DFT results

We ran r2SCAN+D3(BJ) on InSbTe<sub>3</sub> (space group #62) and found that its average electron effective mass is 0.30 m0.
We ran DD-r2SCANH on FLaS (space group #194) and found that its computed width of the largest electronic gap close to E<sub>F</sub> is 3.318 eV and its computed E<sub>LUMO</sub> − E<sub>HOMO</sub> is 3.318 eV. In the lab, FLaS (tetragonal, PbFCl type, P4/nmm) shows an optical gap of 3.0 eV (diffuse reflectance).
When phosphorus substituting for oxygen (next to 6 La) in CdLa<sub>3</sub>O<sub>4</sub> (space group #221) (x_P = 25%) is calculated with DFT (LDA), the average DOS within approximately ±0.4 eV of the Fermi level is 0.352 states/eV per atom.
When a NiSi<sub>3</sub>Sr(100) slab (space group #107) (t<sub>film</sub> = 8.3 Å) is calculated with DFT-HSE06 (remark: doubtful: it includes the strain energy of another functional's geometry), the γ<sub>surf</sub> is 0.96 J/m².
When tin substituting for niobium (site 1 of 2) in Mo<sub>4</sub>Nb<sub>2</sub>W (space group #160) (on 1 of 8 sublattice sites) is calculated with r2SCAN+SOC, the average DOS within approximately ±0.4 eV of the Fermi level is 0.518 states/eV per atom.
We ran DFT-r2SCAN on PdNiAuIn (space group Pmmm) and found that its average DOS within approximately ±0.4 eV of the Fermi level is 0.413 states/eV per atom.
We ran DFT-r2SCAN on the (001) surface of Pt2Pd2Ni5 (space group C2/m) (11.0 Å film) and found that its magnetic moment per atom is 0.64 μ_B/atom.
We ran DFT-PBEsol on a neutral native selenium interstitial in CdHg<sub>5</sub>Se<sub>2</sub>Te<sub>4</sub> (space group #8) (36-atom host supercell) and found that its maximum atomic displacement in the host lattice is 1.263 Å.
We ran DFT-r2SCAN on a neutral vacancy on the calcium sublattice in BaCa<sub>3</sub>Pd (space group #221) (35-atom host supercell) and found that its average DOS within approximately ±0.4 eV of the Fermi level is 0.850 states/eV per atom.
We ran MACE-MPA-0 (machine-learned potential) on Mg2SbAsTe4Br2 (space group Cm) and found that its transverse elastic wave velocity in the polycrystal is 1.466 km/s and its Debye temperature from elastic constants is 150.2 K.
When the (11-20) surface of Nb2Mo3 (space group R-3m) (9.0 Å film) is calculated with HSEsol, the vacuum work function is 4.53 eV.
When molybdenum substituting for aluminum in AlCo<sub>2</sub>Si<sub>2</sub> (space group #164) (on 1 of 6 sublattice sites) is calculated with DFT-r2SCAN, the lattice parameter a is 3.911 Å, the unit-cell parameter c is 4.603 Å, the doped-site bond distance d<sub>avg</sub>, averaged over the 6 nearest neighbours is 2.376 Å and the volumetric strain based on volume per atom is 1.367 %.
When Cd<sub>2</sub>Cu<sub>3</sub>Ga (space group #194) is calculated with DFT-r2SCAN (remark: doubtful), the average DOS within approximately ±0.4 eV of the Fermi level is 0.184 states/eV per atom.
When the (110) surface of TiNbSi4 (space group C2/m) (10.2 Å film) is calculated with DFT-PBEsol, the computed energy gap is 0.00 eV.
We ran sX-LDA on a 2D sheet of BiBrSe (space group #156) (4-layer slab) (remark: doubtful) and found that its ionisation energy is 5.88 eV.
We ran DFT (LDA) on Al<sub>4</sub>CaMg<sub>8</sub> (space group #12) and found that its average DOS within approximately ±0.4 eV of the Fermi level is 0.407 states/eV per atom.
We ran SevenNet-0 (machine-learned potential) on an In<sub>2</sub>Sn(100) slab (space group #12) (t<sub>film</sub> = 10.0 Å) and found that its γ<sub>surf</sub> is 0.25 J/m².
We ran DFT-HSE06 on a Co<sub>4</sub>Ga<sub>3</sub>Hf<sub>2</sub>(010) slab (space group #12) (t<sub>film</sub> = 8.6 Å) and found that its computed energy gap is 0.00 eV.
When a neutral Cl interstitial in K2NaMnCl6 (space group I4/m) (30-atom cell, from the pure elements) is calculated with PET-OMat-S (machine-learned potential), the formation energy is 0.73 eV.
When a film, in (10-10) orientation, of Cu<sub>3</sub>MgZn<sub>2</sub> (ca. 11 Å thick) is calculated with vdW-DF2, the vacuum work function is 4.14 eV.
We ran r2SCAN+D3(BJ)+SOC on Na substituting for Hf in HfZrSn (space group P31m) (1 in 9) (remark: doubtful: it includes the strain energy of another functional's geometry) and found that its ΔE<sub>sub</sub> is 1.50 eV.
We ran DFT-r2SCAN on OSc<sub>2</sub>Zr (space group #65) and found that its bulk modulus B<sub>0</sub> is 101 GPa.
When an Al<sub>2</sub>Ga<sub>2</sub>Mg(100) slab (space group #139) (t<sub>film</sub> = 10.3 Å) is calculated with DFT-HSE06 (remark: doubtful: it includes the strain energy of another functional's geometry), the γ<sub>surf</sub> is 0.80 J/m².
When a CuPd<sub>3</sub>(0001) slab (space group #194) (t<sub>film</sub> = 11.1 Å) is calculated with MEAM (force field), the γ<sub>surf</sub> is 1.34 J/m².